DFT results

Bi1 Hg1 P1 Sr2 in P-1, As<sub>Bi</sub> center, 1/6 substitution by r2SCAN+D3(BJ) (remark: doubtful: it includes the strain energy of another functional's geometry) => energy of substitution -0.2 eV
O1 Sc2 Zr1 in P6<sub>3</sub>/mmc, (10-10) surface, 13.6-Å-thick slab by PBEsol => N(E) within ~0.2 eV of E<sub>F</sub> 0.940 states/eV per atom